Simulation summary

## gas-phase ligand-exchange reaction WCl₅ + SiH₂I₂ → WCl₄I + SiH₂ClI
ωB97M-V//ωB97X-D3(BJ) results
Eckart tunnelling factor κ at 100 °C for the highest TS: 1
Eckart tunnelling factor κ at 200 °C for the highest TS: 1
Eckart tunnelling factor κ at 300 °C for the highest TS: 1
Eckart tunnelling factor κ at 400 °C for the highest TS: 1

## Co-doped m-ZrO₂ (P21/c), 6.25 cat% Co, with 3.12% compensating O vacancies, fully relaxed Zr₃₀Co₂O₆₂ supercell, one special quasi-random structure
HSE06 results
remark: not checked against measurements
one third of the trace of the optical dielectric tensor: 4.44

## β-Si3N4 (P63/m), Ti on Si's site next to interstitial H, charge -2, spin 1/2, about Cs symmetry, nucleus: N with 2 Si at 1.62 to 1.67 Å and 1 Ti at 1.98 Å, 1.98 Å from the atom with the most spin, mean of 2 alike
r2SCAN on HSE06 geometries results
remark: in a test radical the isotropic part was over 25% off the all-electron value
¹⁴N isotropic hyperfine coupling constant: -1.15 MHz
¹⁴N anisotropic hyperfine constant b (A∥ = a + 2b): 1.33 MHz

## gas-phase dissociation ZnCl2(py)⁺ → ZnCl2 + pyridine⁺, py: pyridine
ωB97M-V//ωB97X-D3(BJ) results
remark: not checked against measurements
reaction energy for dissociation at 0 K: 0.65 eV